First-principles data

reaction Rh(C2H4)2(Cp)* → Rh(C2H4)(Cp)* + C2H4* on Rh(100)
functional: rev-vdW-DF2
remark: an earlier saddle may be higher
Rh-C separation at the saddle point for the dissociating bond: 2.72 angstrom
ν‡ (magnitude of the imaginary frequency, fixed slab): 177 cm^-1
net charge on the adsorbate at the saddle point (Bader partitioning): -0.46 e
ZPE correction to the forward barrier: -0.09 eV